## (100)-oriented Ni2Cu3 surface (C2/m), thickness t = 3.6 Å
LDA results
remark: doubtful
work function Φ: 4.87 eV